crystal, system, functional, remark, result
wurtzite Al0.67Sc0.33N with Y on 8.33% of the cation sites, "(0001) film at +2% biaxial strain, one quasi-random Al28Sc16Y4N48 cell, uniform polarization reversal through the layered hexagonal structure", r2SCAN+rVV10, -, half of the polarisation reversal 2P_s along the c-axis 86.0 μC cm⁻²; average anion displacement relative to the cations 0.837 Å; effective charge of an anion over its travel -3.11 e
B-doped wurtzite Al0.75Sc0.25N with B on 8.33% of cation sites, "zero stress, single Al32Sc12B4N48 SQS, homogeneous polarization switching via the nonpolar h-BN-like phase", DFT-r2SCAN, -, half of the polarisation reversal 2P_s along the c-axis 122.6 μC cm⁻²
wurtzite-type Al0.67Sc0.33N containing O at 6.25% of anion sites and charge-balancing cation vacancies at 2.08% of cation sites, "zero stress, single Al31Sc16N45O3 SQS, homogeneous polarization switching via the nonpolar h-BN-like phase", DFT (LDA), -, half of the polarisation reversal 2P_s along the c-axis 105.0 μC cm⁻²
"layer-ordered wurtzite AlN with Sc on 50% of cation sites, filling one basal plane after the next adjacent one", "Al24Sc24N48 cell relaxed to zero stress, spatially uniform P reversal passing through the layered hexagonal configuration", DFT-PBEsol, -, half of the polarisation reversal 2P_s along the c-axis 110.1 μC cm⁻²
B-doped wurtzite Al0.75Sc0.25N with B on 8.33% of cation sites, "(0001) thin film, in-plane biaxial strain -2%, one Al32Sc12B4N48 quasirandom supercell, homogeneous ferroelectric switching along the path through the planar h-BN-like configuration", DFT-r2SCAN, -, half of the polarisation reversal 2P_s along the c-axis 129.7 μC cm⁻²
Y-doped wurtzite Al0.75Sc0.25N with Y on 16.7% of cation sites, "(0001) thin film, in-plane biaxial strain 0%, one Al28Sc12Y8N48 quasirandom supercell, homogeneous ferroelectric switching along the path through the planar h-BN-like configuration", DFT-PBEsol, -, half of the polarisation reversal 2P_s along the c-axis 97.6 μC cm⁻²
Ga-doped wurtzite Al0.83Sc0.17N with Ga on 8.33% of cation sites, "zero stress, single Al36Sc8Ga4N48 SQS, homogeneous polarization switching via the nonpolar h-BN-like phase", DFT-r2SCAN, -, half of the polarisation reversal 2P_s along the c-axis 124.2 μC cm⁻²
Y-doped wurtzite AlN with Y on 16.7% of cation sites, "(0001) thin film, in-plane biaxial strain 0%, one Al40Y8N48 quasirandom supercell, homogeneous ferroelectric switching along the path through the planar h-BN-like configuration", DFT-PBEsol, -, half of the polarisation reversal 2P_s along the c-axis 119.0 μC cm⁻²
Y-doped wurtzite Al0.83Sc0.17N with Y on 4.17% of cation sites, "zero stress, single Al38Sc8Y2N48 SQS, homogeneous polarization switching via the nonpolar h-BN-like phase", r2SCAN+rVV10, -, half of the polarisation reversal 2P_s along the c-axis 120.5 μC cm⁻²; average anion displacement relative to the cations 1.131 Å; effective charge of an anion over its travel -2.98 e
Ga-doped wurtzite Al0.83Sc0.17N with Ga on 16.7% of cation sites, "zero stress, single Al32Sc8Ga8N48 SQS, homogeneous polarization switching via the nonpolar h-BN-like phase", DFT-r2SCAN, -, half of the polarisation reversal 2P_s along the c-axis 124.8 μC cm⁻²
Ga-doped wurtzite Al0.67Sc0.33N with Ga on 25% of cation sites, "zero stress, single Al20Sc16Ga12N48 SQS, homogeneous polarization switching via the nonpolar h-BN-like phase", DFT (LDA), -, half of the polarisation reversal 2P_s along the c-axis 114.3 μC cm⁻²
hexagonal wurtzite Al0.75Sc0.25N having Zn on 6.25% of its cation sites and compensating vacancies on 2.08% of its N sites, "zero stress, single Al33Sc12Zn3N47 SQS, homogeneous polarization switching via the nonpolar h-BN-like phase", r2SCAN+rVV10, -, half of the polarisation reversal 2P_s along the c-axis 114.0 μC cm⁻²; average anion displacement relative to the cations 1.103 Å; effective charge of an anion over its travel -3.01 e
wurtzite Al0.67Sc0.33N with Ga on 8.33% of the cation sites, "stress-free, one quasi-random Al28Sc16Ga4N48 cell, uniform polarization reversal through the layered hexagonal structure", DFT-r2SCAN, -, half of the polarisation reversal 2P_s along the c-axis 112.3 μC cm⁻²
"layer-ordered wurtzite AlN with Sc on 25% of cation sites, filling one basal plane after the next adjacent one", "Al36Sc12N48 cell relaxed to zero stress, spatially uniform P reversal passing through the layered hexagonal configuration", DFT-r2SCAN, -, half of the polarisation reversal 2P_s along the c-axis 123.9 μC cm⁻²
polar orthorhombic (Pca21) HfO2 with Y on 6.25% of the cation sites and compensating vacancies on 1.56% of the O sites, "stress-free, one quasi-random Hf30Y2O63 cell, uniform polarization reversal through the tetragonal structure", r2SCAN+rVV10, the tetragonal structure is distorted, half of the polarisation reversal 2P_s along the c-axis 49.0 μC cm⁻²; average anion displacement relative to the cations 0.534 Å; effective charge of an anion over its travel -1.95 e
wurtzite AlN with B on 8.33% of the cation sites, "(0001) film at -3% biaxial strain, one quasi-random Al44B4N48 cell, uniform polarization reversal through the layered hexagonal structure", DFT-PBEsol, -, half of the polarisation reversal 2P_s along the c-axis 152.8 μC cm⁻²
Sc-doped wurtzite AlN with Sc on 33.3% of cation sites, "(0001) thin film, in-plane biaxial strain 0%, one Al32Sc16N48 quasirandom supercell, homogeneous ferroelectric switching along the path through the planar h-BN-like configuration", r2SCAN+rVV10, -, half of the polarisation reversal 2P_s along the c-axis 110.5 μC cm⁻²; average anion displacement relative to the cations 1.051 Å; effective charge of an anion over its travel -3.02 e
Ga-doped wurtzite Al0.75Sc0.25N with Ga on 16.7% of cation sites, "(0001) thin film, in-plane biaxial strain +1%, one Al28Sc12Ga8N48 quasirandom supercell, homogeneous ferroelectric switching along the path through the planar h-BN-like configuration", r2SCAN+rVV10, -, half of the polarisation reversal 2P_s along the c-axis 113.3 μC cm⁻²; average anion displacement relative to the cations 1.073 Å; effective charge of an anion over its travel -3.04 e
wurtzite ZnO with Mg on 66.7% of the cation sites, "(0001) film at -1% biaxial strain, one quasi-random Mg32Zn16O48 cell, uniform polarization reversal through the layered hexagonal structure", DFT-r2SCAN, -, half of the polarisation reversal 2P_s along the c-axis 83.1 μC cm⁻²
B-doped wurtzite GaN with B on 8.33% of cation sites, "(0001) thin film, in-plane biaxial strain -3%, one Ga44B4N48 quasirandom supercell, homogeneous ferroelectric switching along the path through the planar h-BN-like configuration", DFT-r2SCAN, -, half of the polarisation reversal 2P_s along the c-axis 149.6 μC cm⁻²
B-doped wurtzite Al0.67Sc0.33N with B on 16.7% of cation sites, "(0001) thin film, in-plane biaxial strain 0%, one Al24Sc16B8N48 quasirandom supercell, homogeneous ferroelectric switching along the path through the planar h-BN-like configuration", DFT-r2SCAN, -, half of the polarisation reversal 2P_s along the c-axis 103.0 μC cm⁻²
Ga-doped wurtzite Al0.67Sc0.33N with Ga on 8.33% of cation sites, "(0001) thin film, in-plane biaxial strain -2%, one Al28Sc16Ga4N48 quasirandom supercell, homogeneous ferroelectric switching along the path through the planar h-BN-like configuration", DFT-r2SCAN, -, half of the polarisation reversal 2P_s along the c-axis 124.1 μC cm⁻²
wurtzite GaN with Gd on 16.7% of the cation sites, "(0001) film at 0% biaxial strain, one quasi-random Ga40Gd8N48 cell, uniform polarization reversal through the layered hexagonal structure", DFT (LDA), -, half of the polarisation reversal 2P_s along the c-axis 123.0 μC cm⁻²
Y-doped wurtzite Al0.83Sc0.17N with Y on 8.33% of cation sites, "zero stress, single Al36Sc8Y4N48 SQS, homogeneous polarization switching via the nonpolar h-BN-like phase", r2SCAN+rVV10, -, half of the polarisation reversal 2P_s along the c-axis 114.9 μC cm⁻²; average anion displacement relative to the cations 1.097 Å; effective charge of an anion over its travel -3.00 e
"ZrO2, polar orthorhombic phase (Pca21)", "stress-free, uniform polarization reversal through the tetragonal structure", r2SCAN+rVV10, -, half of the polarisation reversal 2P_s along the c-axis 53.7 μC cm⁻²; average anion displacement relative to the cations 0.576 Å; effective charge of an anion over its travel -1.97 e
Sc-doped wurtzite AlN with Sc on 16.7% of cation sites, "(0001) thin film, in-plane biaxial strain -3%, one Al40Sc8N48 quasirandom supercell, homogeneous ferroelectric switching along the path through the planar h-BN-like configuration", DFT-r2SCAN, -, half of the polarisation reversal 2P_s along the c-axis 139.5 μC cm⁻²
Sc-doped wurtzite GaN with Sc on 33.3% of cation sites, "(0001) thin film, in-plane biaxial strain +2%, one Ga32Sc16N48 quasirandom supercell, homogeneous ferroelectric switching along the path through the planar h-BN-like configuration", DFT (LDA), -, half of the polarisation reversal 2P_s along the c-axis 106.6 μC cm⁻²
wz-GaN, "biaxially strained (+3%) (0001) film, coherent polarization reversal through the layered hexagonal phase", DFT (LDA), -, half of the polarisation reversal 2P_s along the c-axis 125.5 μC cm⁻²
wurtzite-type GaN containing O at 6.25% of anion sites and charge-balancing cation vacancies at 2.08% of cation sites, "Ga47N45O3 cell relaxed to zero stress, spatially uniform P reversal passing through the layered hexagonal configuration", DFT-PBEsol, -, half of the polarisation reversal 2P_s along the c-axis 129.5 μC cm⁻²
wurtzite GaN with B on 4.17% of the cation sites, "(0001) film at +1% biaxial strain, one quasi-random Ga46B2N48 cell, uniform polarization reversal through the layered hexagonal structure", DFT (LDA), -, half of the polarisation reversal 2P_s along the c-axis 135.0 μC cm⁻²
B-doped wurtzite AlN with B on 4.17% of cation sites, "(0001) thin film, in-plane biaxial strain -2%, one Al46B2N48 quasirandom supercell, homogeneous ferroelectric switching along the path through the planar h-BN-like configuration", r2SCAN+rVV10, -, half of the polarisation reversal 2P_s along the c-axis 146.8 μC cm⁻²; average anion displacement relative to the cations 1.236 Å; effective charge of an anion over its travel -2.92 e
Gd-doped wurtzite Ga0.75Sc0.25N with Gd on 2.08% of cation sites, "zero stress, single Ga35Sc12GdN48 SQS, homogeneous polarization switching via the nonpolar h-BN-like phase", DFT-r2SCAN, -, half of the polarisation reversal 2P_s along the c-axis 119.7 μC cm⁻²